CaAg₂Ge (Cmc2₁, #36) / DFT-r2SCAN / E_f: -0.31 eV atom⁻¹
Hf₂Cu₄ZnAl (P-3m1, #164) / DFT-r2SCAN / CIELAB lightness: 75 / a* coordinate in CIELAB color space: -2 / CIELAB b*: 0.00 / C* value in CIELAB color space: 2
PuRuF₆ (P-1, #2) / DFT-r2SCAN / DOS effective mass md* of the conduction band: 18 mₑ / NC (300 K): 1.9e+21 cm⁻³ / spacing of the two lowest conduction bands in the spin channel of the CBM: 0.64 eV / hole effective mass: 45 mₑ / m*_DOS,h: 28 mₑ / effective valence band density of states (300 K): 3.7e+21 cm⁻³
LuOs₂Al₁₀ (Cmcm, #63) / DFT-r2SCAN / NN Os–Al separation: 2.55 Å / shortest Al–Al distance: 2.62 Å / NN Lu–Al separation: 3.10 Å
CaPdAgGe2 (I-4m2) / DFT-r2SCAN / bare plasma frequency ωpl: 5.28 eV / √⟨v_F²⟩: 6.99 ×10⁵ m/s / λ × ρ0: 13.3 ×10⁻¹⁶ Ω m² / lowest Drude plasma frequency: 4.79 eV / ħω_p (max): 6.14 eV / resistivity–mean free path product along the best axis: 10.6 ×10⁻¹⁶ Ω m²
Sc₂Cu₄Be₃ (Fmmm, #69) / DFT-r2SCAN / worst-axis resistivity scaling figure of merit ρ0 × λ: 13.6 ×10⁻¹⁶ Ω m²
Ba₂AgAu (Amm2, #38) / DFT-r2SCAN / E_f: -0.52 eV atom⁻¹
BaCd(CO₃)₂ (R-3, #148) / DFT-HSE06 / calculated bandgap energy: 5.46 eV